Computed values

GGA-PBE gives WCu (space group P4/nmm, tetragonal) a volume of 14.4 Å³/atom.
GGA-PBE predicts that body-centered cubic Sn (remark: doubtful) has a density of states within about 0.4 eV of the Fermi level of 0.561 states/eV per atom.
PET-OMat-S (machine-learned potential) gives Mg2InSn (space group Cmmm, orthorhombic) a shear modulus (Hill average) of 11.46 GPa, a Young's modulus (Hill average) of 31.59 GPa, a highest zone-centre vibration of the computed cell of 204.3 cm⁻¹ and an energy of mixing from In3Sn and Mg3Sn in the Cmmm structure of -67.88 meV/atom.
r²SCAN gives the (110) surface of CoCuAl (space group I4mm) (4.0 Å film) (remark: doubtful) a work function of 4.51 eV.